Calculated properties

| crystal | symmetry | case | functional | result |
|---|---|---|---|---|
| MnCo | Pm$\bar{3}$m, cubic | -3% biaxial strain parallel to (111) | SCAN | average volume per atom 10.9 A^3/atom |
| BaFe2As2O8 | R-3 | - | PBE+U | largest single-site spin moment (m$_{max}$) 3.790 μB |
| La4ZnAs4O | P-43m | -3% biaxial strain in the (001) plane | PBEsol | ΔE vs. the undeformed cell 21.74 meV atom⁻¹; average in-plane normal stress (+ tensile, − compressive) -4.947 GPa |
| MnGaGe | P4/nmm, tetragonal | - | PET-OMat-S (machine-learned potential) | average volume per atom 15.2 A^3/atom |